Computed values

According to r2SCAN, a neutral Se-site vacancy (V_Se) (site 3 of 4) in a sheet of Nb₃WSe₈ (36-site supercell) has a work function of 5.4 eV.

In experiments on Se (phase not stated), the work function is 5.9 eV (clean surface in vacuum). At the vdW-DF3-opt1 level, the (111) surface of Se [Pm-3m] (16.1 Å film) shows a work function of 5.3 eV.

At the PBEsol level, a (010)-oriented surface of Au₃InAl [P2₁/m] (6.4 Å thick) shows a work function of 4.6 eV.

According to r2SCAN, a freestanding sheet of HfZrNbS₆ [P312] (2 ML) has a work function of 5.5 eV.

At the LDA level, the (0001) surface of AuAl [P63/mcm] (9.5 Å film) shows a work function of 4.9 eV.

According to HSE06, a (112̄0)-oriented surface of CaYRh₄Sn₂ [P6̄m2] (6.7 Å thick) has a work function of 3.8 eV.

At the r2SCAN level, a (001) thin film of SrNi₄P₂ (thickness ≈ 9 Å, indices referred to the ordered cell, Ca substituted for the outermost Sr) shows a work function of 4.0 eV.

At the PBEsol level, the (110) surface of LaAuSn [F-43m] (7.3 Å film) shows a work function of 3.7 eV.

At the r2SCAN level, a (101̄1) thin film of W₃Te₄ (slab thickness of about 14 Å) shows a work function of 4.9 eV.

According to HSE03, the (010) surface of Hf2S3 [C2/m] (15.9 Å film) has a work function of 3.9 eV.

According to HISS, a (101̄0)-oriented surface of V₂GaC MAX phase (5.0 Å thick) has a work function of 4.7 eV.

At the HSE06 level, a (100) film of BaAuNiSn2 (about 9 Å thick (on the ordered crystal's own axes)) shows a work function of 3.7 eV.

At the r2SCAN level, a (110)-oriented surface of Ti₂Ag₅ [I4/mmm] (4.1 Å thick) shows a work function of 4.1 eV.

At the PBEsol level, a (100) thin film of Pt₂Pd₃Zn₂ (thickness ≈ 13 Å, indices referred to the ordered cell, Au substituted for the outermost Pd) shows a work function of 5.0 eV.

According to rev-vdW-DF2, a (010) film of VNi2Ge (about 8 Å thick (on the ordered crystal's own axes)) has a work function of 4.8 eV.

At the HSE06 level, a (110)-oriented surface of Ru₃CoNiAl₅ [P4mm] (8.3 Å thick) shows a work function of 4.8 eV.

At the r2SCAN level, a (100)-oriented surface of Nb₂CuSi₂ [Immm] (3.7 Å thick) shows a work function of 4.2 eV.

According to GAM, a (110)-oriented surface of V₂Pt [I4/mmm] (9.3 Å thick) has a work function of 4.3 eV.

At the r2SCAN level, a (112̄0)-oriented surface of TaWMo₂P₄ [P3m1] (8.1 Å thick) shows a work function of 4.5 eV.

At the HSE06 level, a (100)-oriented surface of Y₃Ge₂ [P4/mbm] (3.8 Å thick) shows a work function of 3.1 eV.

According to r2SCAN, a (100)-oriented surface of Mg₂InBi [Pmmn] (8.0 Å thick) (remark: doubtful: the k-mesh, or the interpolation on it, may be too coarse) has a work function of 3.6 eV.

At the r2SCAN level, a (010)-oriented surface of IrCo₂Cu₂Al₅ [C2/m] (8.0 Å thick) shows a work function of 4.7 eV.

According to r2SCAN, a (100) thin film of SrPd₂InSn (thickness t ≈ 9 Å (ordered-cell indices)) has a work function of 3.8 eV.

According to HSE06, a (100)-oriented surface of ScRh₂Si₂ [I4/mmm] (5.9 Å thick) has a work function of 4.5 eV.